{"compound": "anatase titanium dioxide", "space_group": "No. 141", "system": "Cu dopant on a Ti site, net spin 3 μB at charge 0 and 2 μB at charge -1", "method": "r2SCAN", "remark": "the same atoms are lower as another defect; from an extrapolated curve; such barriers missed their lab check, and real ones can be far lower", "classical activation energy for electron capture at charge 0, from the CC diagram [eV]": 0.63, "nonradiative electron capture barrier in the Marcus approximation, charge state 0 before capture [eV]": 0.77}
{"compound": "bilayer of MoSiGeN4 (N-Si-N-Mo-N-Ge-N from the bottom) in AbBcBbA CaAbAaC stacking", "system": "sites lettered from the bottom, anions in capitals", "method": "optB86b-vdW", "remark": "not checked against measurements", "E − E(AbBcBbA BcCaCcB) [meV per unit cell]": -5.63, "vertical distance between the nearest atomic planes of adjacent layers [angstrom]": 2.906, "change in electrostatic potential from the bottom vacuum to the top vacuum [mV]": -1198.7, "interlayer shear mode frequency in the rigid-layer approximation [cm-1]": 17.9, "interlayer breathing mode frequency in the rigid-layer approximation [cm-1]": 29.8}
{"compound": "bixbyite In2O3", "space_group": "Ia-3", "system": "N on O's site, charge +3, 2 unpaired electrons, N relaxed off the site", "method": "HSE06 (partly with r²SCAN force constants) + T-matrix", "remark": "not checked against measurements; the defect's scattering is probably a little low; a charged defect's resonance can depend on the cell's size; leaves out scattering by the defect's spin or reorientation; rough, as an atom is too loosely held to be harmonic", "f_res,min from the phonon scattering phase shifts, sharp or broad resonance [THz]": 1.6}
{"compound": "reaction Rh(C2H4)2(Cp)* → Rh(cyclo[CCHCHCHCH])(C2H4)2* + H* on Rh(211) precovered with 1.7 (Cp) per nm²", "system": "1.78 nm² cell", "method": "rev-vdW-DF2", "remark": "this method missed its lab check on clean surfaces' barriers; the layer rearranges into a higher form than its reference, and a lower one may exist; the search may have missed a lower arrangement of the layer", "ETS relative to the gas-phase reactant [eV]": -1.88}
{"compound": "θ-alumina", "system": "Mg dopant on an Al site paired with the H interstitial, charge +1, spin 1/2, on the Al site with 6 O at a mean 1.93 Å, about C1 symmetry, nucleus: O with 3 Al at 1.77 to 1.87 Å, 2.63 Å from the atom with the most spin", "method": "DD-PBE0 on HSE06 geometries", "remark": "HSE06, which gave the structure, may spread the hole too far", "¹⁷O A_iso [MHz]": -10.5, "anisotropic ¹⁷O hyperfine coupling constant b (A∥ = a + 2b) [MHz]": -8.10, "e²qQ/h for ¹⁷O [MHz]": 4.02, "Voronoi spin population of the atom [electrons]": 0.043}
{"compound": "a shorted capacitor of polar (Pca21) ZrO2 (001) between Ru(0001) electrodes", "system": "8 cation planes thick, hcp Ru strained to fit the film, abrupt single-domain model, polarization counted from cubic fluorite, polarized from bottom to top, with one O moved from the film's outermost layer into the electrode at the top interface, one per 80 Å², neutral cell, planes counted from the interface that the polarization points away from", "method": "r²SCAN+rVV10", "remark": "not checked against measurements; the electrode is strained by up to 5.5%", "Fermi-level-referenced band shift from the defect at cation plane 1 [eV]": -0.06, "Fermi-level-referenced band shift from the defect at cation plane 2 [eV]": -0.10, "Fermi-level-referenced band shift from the defect at cation plane 3 [eV]": -0.14, "Fermi-level-referenced band shift from the defect at cation plane 4 [eV]": -0.18, "Fermi-level-referenced band shift from the defect at cation plane 5 [eV]": -0.23, "Fermi-level-referenced band shift from the defect at cation plane 6 [eV]": -0.28}
{"compound": "diamond cubic Si", "space_group": "Fd-3m", "system": "Au on Si's site next to interstitial C, net spin 1 μB at charge 0 and 0 μB at charge -1", "method": "HISS", "remark": "the spin is unsure; the same atoms are lower as another defect; may be a broken-symmetry spin state; such values missed their lab check", "PL FWHM (0 K, electron capture, initial charge 0) [eV]": 0.12, "PL band width W(0 K) for hole capture by the -1 state [eV]": 0.11}
{"compound": "gaseous Ti(N(CH3)2)2CpI", "method": "ωB97X-D3(BJ)", "magnitude of the dipole moment [D]": 4.52}
{"compound": "TaC (tantalum carbide)", "space_group": "No. 225", "system": "Y dopant on a Ta site, rich limits set by the pure elements or spontaneous vacancies, ignoring other compounds", "method": "PBEsol on r²SCAN geometries", "remark": "not checked against measurements", "heat of solution of bulk yttrium at the Ta-rich limit [eV]": -0.25, "heat of solution of bulk yttrium at the C-rich limit [eV]": -0.68}
{"compound": "3C-SiC", "space_group": "F-43m", "system": "P on Si's site next to a vacancy of C, 3C polytype, charge +2, spin 1/2, about C3v symmetry, nucleus: Si with 4 C at 1.88 to 1.89 Å, 4.43 Å from the atom with the most spin, mean of 3 alike", "method": "DD-PBE0 on HSE06 geometries", "remark": "the isotropic part lacks core polarization", "A_iso(²⁹Si) [MHz]": -5.57, "A_dip(²⁹Si) (A∥ = A_iso + 2A_dip) [MHz]": -0.45}
{"compound": "monoclinic (P21/c) ZrO2 with Ce on 12.5% of the cation sites", "system": "clamped to the polar phase's (001) plane at +2% biaxial strain, in its own lowest orientation, one quasi-random Zr28Ce4O64 cell", "method": "r²SCAN+rVV10", "remark": "not checked against measurements", "energy relative to the polar o-phase (Pca2_1) film [meV per formula unit]": -40.9}
{"compound": "amorphous indium gallium zinc oxide with an atomic ratio of In:Ga:Zn = 2:1:1", "system": "O atom (bonded to 3 In and 1 Ga; 3.32 Å from the defect) at an O vacancy holding one H (charge -1; as H on metal; the missing O was bonded to 1 In, 1 Ga and 1 Zn; nearest metals Ga at 1.5 Å, In at 1.9 Å, Zn at 2.4 Å, Ga at 3.4 Å and Ga at 3.6 Å)", "method": "r2SCAN", "remark": "such values missed their lab check; a learned potential made the glass; it may ionize in a larger cell; metals trap two of the electrons, and in HSE06 such forms are almost never as stable as charge +1", "¹⁷O quadrupolar coupling constant C_Q [MHz]": -2.25, "η (EFG)": 0.82}
{"compound": "amorphous gallium zinc oxide with an atomic Ga:Zn ratio of 1:2", "system": "O atom (bonded to 1 Ga and 3 Zn; 2.76 Å from the defect) at interstitial H (charge +1; as a hydroxyl; nearest metals Ga at 2.4 Å, Zn at 2.5 Å, Zn at 2.6 Å, Zn at 2.8 Å and Ga at 2.9 Å)", "method": "HSE06 on r²SCAN geometries", "remark": "such values missed their lab check; a learned potential made the glass; includes a lasting rearrangement of the glass", "¹⁷O quadrupolar coupling constant C_Q [MHz]": -3.29}
{"compound": "clean rutile SnO2(110) slab", "system": "ordered monolayer of the carboxylic acid C19H38O2 (R-COOH → RCOO* + H*, R = octadecyl, H* on a surface anion), 3.11 molecules per nm², 2 per cell", "method": "r²SCAN+rVV10 on rev-vdW-DF2 geometries", "remark": "this kind of calculation missed its lab check; sensitive to the slab's thickness; such changes were mostly too negative", "work function shift relative to the uncoated surface, from the vacuum potential step in the absence of band bending [eV]": -1.78}
{"compound": "the reaction SiCl2(CH3)2* → SiCl2CH3* + CH3* on Cu(111)", "method": "harmonic transition-state theory on RPBE//rev-vdW-DF2", "log10 of the site-normalized backward rate constant in s⁻¹ at unit coverages, 300 °C": -1.3, "log10 of the reaction probability per gas-surface collision at 300 °C": -29.6}
{"compound": "amorphous indium zinc oxide with an atomic In:Zn ratio of 1:3", "system": "O atom (bonded to 1 In and 3 Zn; 3.60 Å from the defect) at an O vacancy with one H 3.5 Å away (charge -1; as H on metal; the missing O was bonded to 1 In and 3 Zn; the metals nearest to the vacant site are Zn at 1.5 Å, Zn at 2.0 Å, Zn at 2.1 Å, In at 2.1 Å and In at 3.5 Å)", "method": "HSE06 on r²SCAN geometries", "remark": "such values missed their lab check; a learned potential made the glass; it may ionize in a larger cell; metals trap two of the electrons, and in HSE06 such forms are almost never as stable as charge +1", "¹⁷O quadrupolar coupling constant C_Q [MHz]": 2.33}
{"compound": "a-ZrO2/a-Al2O3 stack", "system": "Al atom (bonded to 4 O at 1.72 to 1.77 Å; 2.0 Å from the defect's centre; 1.1 Å into the amorphous Al2O3 from the interface) at an O vacancy (charge +2; 0.5 Å into the amorphous Al2O3 from the interface) in a stack", "method": "r²SCAN ΔSCF on HSE06 geometries", "remark": "atoms' shifts narrowly missed their lab check; one small model of the interface; includes a wider rearrangement of the stack; the frozen core made Al's shifts 12% off in test molecules", "ΔEB(Al 2p) referenced to the average line position inside the a-Al2O3 layer without the defect [eV]": -0.01}
{"compound": "monoclinic gallium oxide", "system": "Al dopant on a Ga site paired with a Ca dopant on a Ga site, charge 0, spin 1/2, on the Ga site with 6 O at a mean 2.00 Å and the Ga site with 6 O at a mean 2.00 Å, about C1 symmetry, nucleus: Ca with 6 O at 2.14 to 2.32 Å, part of the defect, 2.32 Å from the atom with the most spin", "method": "PBEsol on HSE06 geometries", "⁴³Ca nuclear quadrupole coupling constant [MHz]": -3.75, "Voronoi spin population of the atom [electrons]": -0.003}
{"compound": "substitutional Sn on an In site with added F near the amorphous HfO2/amorphous In2O3 interface", "system": "3.0 Å into the amorphous In2O3 from interface 1", "method": "HISS", "remark": "one site in one model; involves a charge at which the stack's own anions bond to each other; the same calculation in HSE06 missed its lab check", "trap energy ET − EV for the +2/0 transition, with respect to the a-In2O3 valence band [eV]": 1.68}
{"compound": "amorphous In-Ga-Zn oxide (In:Ga:Zn = 5:1:6)", "system": "O atom (bonded to 2 In and 2 Zn at 2.00 to 2.35 Å), defect-free, quenched sample 5", "method": "r2SCAN", "remark": "such values missed their lab check; a learned potential made the glass", "¹⁷O quadrupolar coupling constant C_Q [MHz]": 3.74, "η (EFG)": 0.24}
{"compound": "the reactant complex of the gas-phase protolysis MoI4 + CH3OH → Mo(CH3O)I3 + HI", "system": "triplet", "method": "PW6B95-D3(BJ)//ωB97X-D3(BJ)", "remark": "not checked against measurements", "ΔH_298 with respect to the isolated reactants [kJ mol⁻¹]": -55.0}
{"compound": "atomic H adsorbed on Si-terminated IrSi(011) (axes b < a < c) precovered with 5.1 OH per nm²", "system": "1.57 nm² cell", "method": "optB88-vdW//rev-vdW-DF2", "remark": "the same calculation in rev-vdW-DF2 missed its lab check on clean surfaces", "H2(g)-referenced formation energy [eV]": -0.50, "ΔΔE_ads vs. clean surface (positive = weaker binding) [eV]": -0.22}
{"compound": "gas-phase proton-transfer reaction IrF5I + HI → IrF4I2 + HF", "method": "ωB97M-V//ωB97X-D3(BJ)", "remark": "this method missed its lab check on activation energies; strong spin-orbit coupling is left out", "transition-state enthalpy at 298 K relative to the separated reactants, quartet path, step 1 of 2 [kJ mol⁻¹]": -10.9}
{"compound": "AlN (aluminum nitride)", "space_group": "No. 186", "system": "ordered Te-for-N substitution (1 per 8 N sites), wurtzite structure, neutral Al8N7Te cell of symmetry P3m1, in tension along [0001], other stresses relaxed", "method": "r2SCAN", "remark": "the structure may change to another form before the highest stress", "tensile stress (true) at 19.6% extension [GPa]": 24.7, "tensile stress (true) at 20% extension [GPa]": 24.5, "tensile stress (true) at 20.6% extension [GPa]": 24.2, "tensile stress (true) at 21.2% extension [GPa]": 23.6, "tensile stress (true) at 22.5% extension [GPa]": 21.7}